First-principles data

Task: estimate the transition-state theory on r²SCAN+rVV10 result for the reaction Zr-O-H* + GaMe3 → Zr-O-GaMe2* + CH4 (next cycle's ligand exchange; following O-H* + ZrCl4 → O-ZrCl3* + HCl and then O-ZrCl3* + H2O → O-ZrCl2(OH)* + HCl and then O-ZrCl2(OH)* + H2O → O-ZrCl(OH)2* + HCl and then O-ZrCl(OH)2* + H2O → O-Zr(OH)3* + HCl; the grafted Zr is bonded to one O and one OH of the surface) on low-cristobalite SiO2(101) carrying 4.9 single (Q³) SiOH groups per 100 Å² (1.63 nm² supercell) (remark: this method missed its lab check on barriers).
Answer: log10 of the barrier-crossing rate in s⁻¹ per vacant site from the gas phase at 100 °C and 1 Torr 2.1, log10 of the barrier-crossing rate in s⁻¹ per vacant site from the gas phase at 200 °C and 1 Torr 1.6, log10 of the barrier-crossing rate in s⁻¹ per vacant site from the gas phase at 300 °C and 1 Torr 1.2, log10 of the barrier-crossing rate in s⁻¹ per vacant site from the gas phase at 400 °C and 1 Torr 1.0, log10 k for the surface reaction of the adsorbed reactant (k in s⁻¹, 100 °C) 2.8 and log10 k for the surface reaction of the adsorbed reactant (k in s⁻¹, 200 °C) 4.8

Q: What does harmonic transition-state theory on RPBE//rev-vdW-DF2 give for the splitting of adsorbed O2 into 2 adsorbed oxygen atoms on the ruthenium (0001) surface carrying 2.9 PF3 species per square nanometer (surface cell area 1.02 nm²) (remark: any barrier to entering the layer is left out; the saddle is mainly another motion than the bond's breaking)?
A: The base-10 logarithm of the reaction probability per incident gas molecule at 300 °C, if not blocked by the layer is 0.0.